1. hafnium diboride [P6/mmm, #191], added Os atom, on a B site, having kicked out the B atom: r2SCAN atomic magnetic moment of osmium 0 μB, defect relaxation volume 31.3 Å^3, d_min(Os-B) 2.02 angstrom, d_min(Os-Hf) 2.61 angstrom
2. chlorinated monoclinic HfO2(-111), with 2.3 terminal Cl and 6.9 bridging Cl per nm², surface Hf atom (bonded to 5 O and Cl, and to F of the adsorbate; 2.8 Å below the adsorbate-free surface's top heavy atom) beside reacted HF (split into F (on Hf) and H (on Cl)), coverage 0.76 per nm²: PBEsol ΔSCF on r2SCAN+rVV10 geometries (remark: its lab check passed, but had no case like this; its calibration, in a metal, may not carry over; other products may be lower; less sure for a transition metal in a compound) Hf 4f7/2 core-level binding energy (CLBE, from the surface's pre-adsorption vacuum level, aligned to one measured peak) 22.75 eV
3. clean (101)-oriented anatase-type TiO2 surface, I atom (bonded to Hf) of intact adsorbed HfI4, coverage = 0.86/nm2: PBEsol ΔSCF on r2SCAN+rVV10 geometries (remark: not checked against measurements) EB(I 3d5/2) − EB(I 3d5/2, I bonded to Hf in HfI4 gas) -2.50 eV
4. bond scission of adsorbed AlH(CH3)Cl that gives AlHCl* and CH3* on the Al-terminated (100) surface of NiAl: r2SCAN+rVV10//rev-vdW-DF2 (remark: this method puts whole depositions too far uphill) reaction energy at infinite separation of the adsorbed species -0.16 eV
5. an N vacancy with added 2 H near the interface of Si3N4 on the polar faces of Al0.25Ga0.75N, 1.2 Å into the amorphous Si3N4 from interface 1, the metal face, (0001), of Al0.25Ga0.75N against Si3N4: r2SCAN (remark: one site in one model; the defect moves or rebonds away from this site; not checked against measurements) binding energy (positive if bound) relative to 2 separate atoms of interstitial H 5.7 Å into the amorphous Si3N4 (Fermi level at the VBM of Al0.25Ga0.75N) -1.19 eV, binding energy (positive if bound) relative to 2 separate atoms of interstitial H 5.7 Å into the amorphous Si3N4 (Fermi level at the CBM of Al0.25Ga0.75N) -1.37 eV
6. c-boron nitride, Mn interstitial (Mn_{i}): DD-RSH-CAM (remark: a lower state may be missing; less sure for a partly filled d or f shell; this method missed its lab check) charge-state transition level (+2/+1) referenced to the VBM 1.55 eV, charge-state transition level (+2/+1) under the CBM 4.99 eV, charge-state transition level (+1/-1) referenced to the VBM 5.40 eV, charge-state transition level (+1/-1) under the CBM 1.14 eV
7. insertion Ta(CH3)3Cl2(g) + GeH2(g) → Ta(GeH2CH3)(CH3)2Cl2(g): transition-state theory with Eckart tunneling on CCSD(T)//ωB97X-D3(BJ) (remark: the same calculation in ωB97M-V missed its lab check on rates; part of the path wasn't followed, so the barrier may be higher; overstated, as the saddle lies below the reactants; may be far slower at low pressure; its basis overbinds saddles with such heavy atoms, so the barrier is probably too low) log10 of the bimolecular rate constant in cm³/(molecule·s) at 100 °C (high-pressure limit) -12.3, log10 of the bimolecular rate constant in cm³/(molecule·s) at 200 °C (high-pressure limit) -12.6, log10 of the bimolecular rate constant in cm³/(molecule·s) at 300 °C (high-pressure limit) -12.7, log10 of the bimolecular rate constant in cm³/(molecule·s) at 400 °C (high-pressure limit) -12.8
8. amorphous In-Ga oxide (In:Ga = 1:5), O atom (bonded to 3 Ga; 2.76 Å from the defect) at interstitial H (charge -1; as H on metal; nearest metals Ga at 1.5 Å, Ga at 2.7 Å, Ga at 2.9 Å, In at 3.2 Å and Ga at 3.3 Å): r2SCAN (remark: not checked against measurements; a learned potential made the glass; usually not the lowest form at this charge; includes a lasting rearrangement of the glass; without the cell's charged background, about 0.2 eV higher per unit of positive charge; with the core hole its sign may differ) initial-state O 1s core-level binding energy shift relative to the O average in the defect-free film 0.30 eV, initial-state O 1s core-level shift (CLS) from the same atom's binding energy in the pristine structure -0.06 eV
9. sublimation 1/2 Ti2(dmap)2(OiPr)6(s) → TiC14H33NO4(g), molecular crystal, SG P-1, 2 f.u./primitive cell, hypothetical packing from the Zr analog, disordered structure modeled as ordered: r2SCAN-D4//rev-vdW-DF2 (remark: the same calculation in rev-vdW-DF2 missed its lab check on differences between like compounds; the molecule's bonding changes as it leaves the crystal) sublimation energy at 0 K without ZPE 82.4 kJ mol⁻¹, estimated sublimation enthalpy ΔH_sub at 298 K (static ΔE_sub − 2RT) 77.4 kJ mol⁻¹
10. gas-phase ligand exchange Ta((CH3)3CN)(N(CH3)2)3 + BCl3 → Ta((CH3)3CN)(N(CH3)2)2Cl + BCl2N(CH3)2: ωB97X-D3(BJ) r(Ta–Cl) for the bond formed in the first product 2.35 angstrom, Mayer bond order (MBO) of the newly formed Ta–Cl bond in the first product 1.00, partial atomic charge (Hirshfeld) on Ta in product 1 0.64 e, length of the newly formed B–N bond in the second product 1.39 angstrom, BO_Mayer(B–N) of the new bond in product 2 1.48, Hirshfeld partial charge q(B) in the second product 0.16 e
11. hydroxylated monoclinic ZrO2(-111), with 4.5 bridging OH per nm², reaction O-H* + Si2Cl6 → O-Si(SiCl3)Cl2* + HCl (first ligand exchange; SiCl3 = trichlorosilyl), 1.33 nm² cell: RPBE//r2SCAN+rVV10 (remark: not checked against measurements; includes a rearrangement of the surface) reactant adsorption energy (negative if bound) -0.26 eV
12. amorphous InGaZnO4 (a-InGaZnO4), O atom (of a hydroxyl; neighbours In at 2.05 Å (which has 6 O), In at 2.12 Å (6 O); H at 0.978 Å; 0.98 Å from the defect) at interstitial H (charge +1; as a hydroxyl; nearest metals Ga at 2.3 Å, In at 2.5 Å, Zn at 2.5 Å, In at 2.8 Å and In at 3.4 Å): HSE06 ΔSCF on r2SCAN geometries (remark: a learned potential made the glass; includes a lasting rearrangement of the glass; without the cell's charged background, about 0.2 eV higher per unit of positive charge) XPS chemical shift ΔEb of the O 1s level relative to its mean in the defect-free film 0.55 eV
13. isolated Nb adatom on Ni(111): r2SCAN+rVV10 (remark: this method missed its lab check on barriers) Ea for hopping along the fast-diffusion direction 0.132 eV
14. Mo(110)/w-Al0.67Sc0.33N(0001)/Mo(110) capacitor in short circuit, 8 cation planes thick, ordered alloy with zigzag chains of the rarer cation, bcc Mo strained to fit the film, abrupt single-domain model, with Ru in place of the metal of the electrode's first plane at its top interface, polarized away from the top interface: PBEsol with a finer k-mesh on r2SCAN+rVV10 geometries (remark: the same calculation in HSE06 missed its lab check; an electrode reconstructed) φBn at the interface where P points from the electrode into the film 1.29 eV, φBn at the interface where P points from the film into the electrode 1.09 eV, hole Schottky barrier height with polarization pointing away from the interface 1.47 eV, hole Schottky barrier height with polarization pointing toward the interface 1.67 eV
15. surface reaction SiBrCH3_ads → CH3_ads + SiBr_ads over Mo(110): harmonic transition-state theory on r2SCAN+rVV10//rev-vdW-DF2 (remark: the same calculation in rev-vdW-DF2 missed its lab check on barriers) log10(kf/s⁻¹) at 200 °C 9.4, log10(kf/s⁻¹) at 300 °C 10.0, log10(kf/s⁻¹) at 400 °C 10.4
16. the reaction Rh(acac)(cod)* → Rh(cyclo[CH2CH2CHCHCH2CHCHCH])(acac)* + H* on Rh(211) precovered with 1.1 acac per nm², 1.78 nm² cell, acac: acetylacetonate, cod: 1,5-cyclooctadiene: harmonic transition-state theory on optB88-vdW//rev-vdW-DF2 (remark: the same calculation in rev-vdW-DF2 missed its lab check on clean surfaces' barriers; may be too fast, as any rise to the separated fragments isn't counted) log10(kf/s⁻¹) at 200 °C 7.7, log10(kf/s⁻¹) at 300 °C 8.7, log10(kf/s⁻¹) at 400 °C 9.3, log10 of the reactive sticking coefficient at 300 °C, neglecting site blocking by the layer 0.0
17. amorphous InGaZnO_x (In/Ga/Zn molar ratio 5/1/6), O atom (bonded to 3 In and 1 Zn; 2.71 Å from the defect) at interstitial H (charge -1; as H on metal; nearest metals Zn at 1.6 Å, In at 2.0 Å, In at 3.3 Å, In at 3.3 Å and Zn at 3.4 Å): r2SCAN (remark: such values missed their lab check; a learned potential made the glass; usually not the lowest form at this charge) ¹⁷O quadrupole coupling constant (C_Q) 2.17 MHz, ηQ 0.89
18. interstitial O near the a-SiO2/a-InGaZnO4 interface (model 2), at a depth of 4.0 Å in amorphous InGaZnO4 from interface 2, first shell of 2 In + 1 Zn for defect charge +2 and 2 In + 1 Zn for -2: HSE06 (remark: one site in one model; the defect moves or rebonds away from this site; its depth differs with its charge; this method missed its lab check) Fermi contact coupling of 17O at the atom carrying the most spin, charge state -1 -81.1 MHz
19. β-gallium oxide, C-C pair (C_{O}–C_{O}), charge +1, spin 1/2, on the O site with 3 Ga at a mean 1.91 Å and the O site with 3 Ga at a mean 1.91 Å, about Ci symmetry, nucleus: Ga with 5 O at 1.94 to 2.11 Å and 1 C at 2.13 Å, 2.13 Å from the atom with the most spin, mean of 2 alike: HSE06 (remark: the isotropic part lacks core polarization) smallest-magnitude principal value of the ⁶⁹Ga hyperfine tensor 570 MHz, ⁶⁹Ga principal hyperfine coupling constant (second largest in magnitude) 570 MHz, ⁶⁹Ga A-tensor eigenvalue of largest magnitude 646 MHz
20. Cr interstitial in a-Si3N4, q = 0, mean over supercells: PBEsol on r2SCAN geometries (remark: not checked against measurements; a learned potential made the glass; the guest binds to a flaw of the glass in some cells; the glass settles at the lowest site, which raises the barrier; a lower path may be missing) overall barrier to travel 10 Å from the most stable position 3.60 eV
21. 4H-SiC [P63mc], F on C's site next to P on C's site, 4H polytype, charge +1, spin 1/2, on the quasi-cubic site of C and the quasi-cubic site of C, about C1 symmetry, nucleus: P with 4 Si at 2.16 to 2.24 Å, part of the defect, 3.54 Å from the atom with the most spin: HSE06 spin-up minus spin-down electron count in the atom's Voronoi cell 0.020 electrons, site-projected net spin of s character (PAW sphere) 0.003 electrons, p contribution to the site's PAW-sphere spin magnetisation 0.009 electrons, Nd↑ − Nd↓ in the atom's PAW sphere 0.001 electrons
22. Al2Sc [Fd-3m], free-standing 0.69 nm thick (100) film, 7 atomic layers, both faces Al-terminated, 300 K, current along the less conductive in-plane <110> axis: PBEsol on rescaled r2SCAN geometries (remark: not checked against measurements; the relaxation wasn't fully converged; functionals differ widely on its moments) ballistic electrical conductance per unit width with a rigid -0.2 eV shift of the Fermi level 3.96 G₀/nm, ballistic electrical conductance per unit width with a rigid -0.1 eV shift of the Fermi level 3.18 G₀/nm, ballistic electrical conductance per unit width with a rigid +0.1 eV shift of the Fermi level 3.72 G₀/nm, ballistic electrical conductance per unit width with a rigid +0.2 eV shift of the Fermi level 2.39 G₀/nm
23. thermal ALD of Cu on Cu(111) with an Cu(hfac)2 half-cycle followed by a (CH3)2NNH2 half-cycle, doses: 10 Pa for 2 s then 100 Pa for 10 s, with 5 s purges, hfac: hexafluoroacetylacetonate: a mean-field microkinetic model on RPBE//rev-vdW-DF2 (worse than guessing on published processes) (remark: this model missed its lab check; the precursor already loosens a ligand as it lands; the model has no sink for the precursor's carbon, so any that stays limits growth; no growth of Cu; that may be false, as this functional puts deposition too far uphill) net per-cycle Cu growth at 100 °C 0.00 atoms/nm², net per-cycle Cu growth at 200 °C 0.00 atoms/nm², net per-cycle Cu growth at 300 °C 0.00 atoms/nm², net per-cycle Cu growth at 400 °C 0.00 atoms/nm²
24. gaseous ZnMe2(NMe3), name: dimethyl(trimethylamine)zinc: binary-encounter-Bethe (BEB) theory on G0W0 levels//ωB97X-D3(BJ) (remark: not checked against measurements) electron-impact total ionization cross section (TICS) at 10 eV 0.340 Å², electron-impact total ionization cross section (TICS) at 12 eV 0.996 Å², electron-impact total ionization cross section (TICS) at 15 eV 2.93 Å², electron-impact total ionization cross section (TICS) at 20 eV 7.38 Å², electron-impact total ionization cross section (TICS) at 30 eV 14.1 Å², electron-impact total ionization cross section (TICS) at 50 eV 19.8 Å²
25. F at an O vacancy near the interface of SiO2 with relaxed Si0.25Ge0.75(001), 0.0 Å from interface 1 on the amorphous SiO2 side: r2SCAN (remark: one site in one model; not checked against measurements) Eb vs. free F atom (EF = EV of Si0.25Ge0.75, positive when bound) 4.15 eV
26. amorphous In-Ga-Zn oxide (In:Ga:Zn = 3:2:1), In atom (bonded to 6 O; 2.55 Å from the defect) at interstitial H (charge +1; as a hydroxyl; nearest metals Ga at 2.4 Å, In at 2.6 Å, Ga at 2.7 Å, Ga at 2.7 Å and In at 3.2 Å): r2SCAN (remark: not checked against measurements; a learned potential made the glass; without the cell's charged background, about 0.2 eV higher per unit of positive charge; with the core hole its sign may differ) initial-state In 1s core-level binding energy shift relative to the In average in the defect-free film 0.46 eV, initial-state In 1s core-level shift (CLS) from the same atom's binding energy in the pristine structure 0.33 eV
27. layered hexagonal (held flat) GaN with Zn on 8.33% of the cation sites and Ti on 8.33% of the cation sites, clamped to the wurtzite phase's (0001) plane at +2% biaxial strain, one quasi-random Ga40Zn4Ti4N48 cell: r2SCAN+rVV10 unit-cell volume per cation site 22.07 Å^3, ratio of lattice constants c/a 1.472, average in-plane normal stress, (σ1 + σ2)/2, tension positive -8.2 GPa
28. cobalt disilicide [Fm-3m, #225], randomly distributed substitutional S on Si sites, 2.9 defects per 100 lattice sites, i.e. 4% of the Si sublattice: LDA on PBEsol geometries density of states at the Fermi level 0.31 states/(eV atom)
29. amorphous InGaZnO_x (In/Ga/Zn molar ratio 4/2/3), Ga atom (bonded to 5 O; 3.57 Å from the defect) at an O vacancy (charge 0; the missing O was bonded to 1 In, 1 Ga and 1 Zn; nearest metals Ga at 1.7 Å, Zn at 1.9 Å, In at 2.4 Å, Zn at 3.0 Å and Zn at 3.5 Å): r2SCAN (remark: not checked against measurements; a learned potential made the glass; with the core hole its sign may differ) initial-state Ga 1s core-level binding energy shift relative to the Ga average in the defect-free film 0.34 eV, initial-state Ga 1s core-level shift (CLS) from the same atom's binding energy in the pristine structure 0.07 eV
30. hydroxylated (0001) surface of hexagonal La2O3 with 10.0 OH groups per square nanometer, band of the O-H stretch of weakly hydrogen-bonded OH bonded to three La (the higher in wavenumber of 2 such; 2 modes per cell) at the reacting site before the step O-H* + MoO2Cl2 → O-MoO2Cl* + HCl, cell covering 1.2 square nanometres: r2SCAN+rVV10 (remark: such values missed their lab check in r2SCAN+rVV10; one of several forms of this termination) harmonic wavenumber of the lowest mode in the band 3780 cm^-1, harmonic frequency ω of the band's highest-frequency mode 3788 cm^-1
31. palladium monosilicide [Pnma, #62], rearranged defect that replaces one Si with C: PBEsol + defect scattering theory (remark: not checked against measurements; less reliable, as a host atom has left its site) average residual resistivity per at.% over crystal directions, dilute limit 45.1 μΩ cm per at.%
32. ordered Hf0.5Zr0.5O2 [Pc, #7], Sc-Ta pair (Sc_{Hf}–Ta_{Hf}), polar orthorhombic phase, Hf and Zr in alternate (001) planes, charge -1, spin 1/2, about C1 symmetry, nucleus: O with 1 Ta at 2.05 Å, 1 Zr at 2.13 Å and 1 Hf at 2.15 Å, 2.05 Å from the atom with the most spin: DD-PBE0 on HSE06 geometries ¹⁷O isotropic hyperfine coupling constant 3.93 MHz, anisotropic ¹⁷O hyperfine coupling constant b (A∥ = a + 2b) -3.41 MHz, ¹⁷O quadrupole coupling constant 2.57 MHz, spin-up minus spin-down electron count in the atom's Voronoi cell 0.040 electrons